First-principles data

* ScHf2NbGe8(116) surface [Imm2, no. 44]: r²SCAN (remark: on the HfNbGe6 side of (116), next to Ge, Nb and Sc) r2SCAN dissociative adsorption energy of H2 (adjacent fragments) -0.14 eV
* W5ReSi12 [Cmme], (001) surface: r²SCAN (remark: on (001), next to Re) r2SCAN dissociative adsorption energy of H2 (adjacent fragments) -0.53 eV
* Y3AlBr3(100) surface [Pm-3m, no. 221]: r²SCAN (remark: on the Y2AlBr side of (100), nearest to Al) r2SCAN dissociative adsorption energy of H2 (adjacent fragments) -0.92 eV
* Ni4Ga3Sb [Im-3m], (110) surface: r²SCAN (remark: on the NiGa side of (110), next to Ga and Ni) r2SCAN dissociative adsorption energy of H2 (adjacent fragments) -0.03 eV
* ThCoGe2(131) surface [Cmcm, no. 63]: r²SCAN (remark: on (131), next to Co and Th) r2SCAN dissociative adsorption energy of H2 (adjacent fragments) -0.55 eV
* Sc4TeS2(130) surface [Cmcm, no. 63]: r²SCAN (remark: on (130), next to Sc) r2SCAN dissociative adsorption energy of H2 (adjacent fragments) -2.02 eV
* Mn2Pt2Cu3(31-1) surface [C2/m, no. 12]: r²SCAN (remark: on (31−1), next to Cu, Mn and Pt) r2SCAN dissociative adsorption energy of H2 (adjacent fragments) -0.58 eV
* MgMnSc4S8(110) surface [F-43m, no. 216]: r²SCAN (remark: on (110), next to Mn, S and Sc) r2SCAN dissociative adsorption energy of H2 (adjacent fragments) 0.80 eV
* Ba2Ca2Cu3O8(001) surface [I4/mmm, no. 139]: r²SCAN (remark: on (001), next to O) r2SCAN dissociative adsorption energy of H2 (adjacent fragments) -4.06 eV
* La3AlO(100) surface [Pm-3m, no. 221]: r²SCAN (remark: on the La2O side of (100), next to La) r2SCAN dissociative adsorption energy of H2 (adjacent fragments) -1.19 eV
* Cs3InO3 [P-1], (10-1) surface: r²SCAN (remark: on (10−1), next to Cs and O) r2SCAN dissociative adsorption energy of H2 (adjacent fragments) -0.49 eV
* InRh12Sb10Se13(101) surface [P1, no. 1]: r²SCAN (remark: on the InSb2Se3 side of (101), next to In and Rh) r2SCAN dissociative adsorption energy of H2 (adjacent fragments) -0.73 eV
* Li10Mg2O7(11-1) surface [C2/m, no. 12]: r²SCAN (remark: on (11−1), next to Li, Mg and O) r2SCAN dissociative adsorption energy of H2 (adjacent fragments) -0.60 eV
* Ni3CuGe4(011) surface [Pm, no. 6]: r²SCAN (remark: on the first side of (011), next to Ge and Ni) r2SCAN dissociative adsorption energy of H2 (adjacent fragments) -0.15 eV
* Sc5ZrC4(100) surface [C2/m, no. 12]: r²SCAN (remark: on (100), next to Sc) r2SCAN dissociative adsorption energy of H2 (adjacent fragments) -2.38 eV
* NiCu6Ge(112) surface [P4/mmm, no. 123]: r²SCAN (remark: on (112), next to Cu and Ni) r2SCAN dissociative adsorption energy of H2 (adjacent fragments) -1.13 eV
* Sc2CBi [R-3m], (0001) surface: r²SCAN (remark: on the Sc side of (0001), next to Sc) r2SCAN dissociative adsorption energy of H2 (adjacent fragments) -2.01 eV
* LaZnSbO(110) surface [P4/nmm, no. 129]: r²SCAN (remark: on (110), next to La and O) r2SCAN dissociative adsorption energy of H2 (adjacent fragments) 0.74 eV
* Mg9Ni4Cu5Sb9(110) surface [I-4m2, no. 119]: r²SCAN (remark: on (110), next to Cu and Mg) r2SCAN dissociative adsorption energy of H2 (adjacent fragments) -0.61 eV
* MgAgSb (magnesium silver antimonide) [F-43m, no. 216], (100)-oriented surface: r²SCAN (remark: on (100), nearest to Ag and Sb) r2SCAN dissociative adsorption energy of H2 (adjacent fragments) 0.48 eV
* MgRuAl2(100) surface [Fm-3m, no. 225]: r²SCAN (remark: on (100), next to Ru) r2SCAN dissociative adsorption energy of H2 (adjacent fragments) -0.38 eV
* Sr4InO5(130) surface [I4, no. 79]: r²SCAN (remark: on (130), next to O and Sr) r2SCAN dissociative adsorption energy of H2 (adjacent fragments) -0.28 eV
* Ti6V4Fe3Ir3Bi2(001) surface [I-4m2, no. 119]: r²SCAN (remark: on (001), next to Ti and V) r2SCAN dissociative adsorption energy of H2 (adjacent fragments) 0.60 eV
* Mg8Ni7ZnBi8(111) surface [F-43m, no. 216]: r²SCAN (remark: on the Mg side of (111), next to Mg and Ni) r2SCAN dissociative adsorption energy of H2 (adjacent fragments) -0.75 eV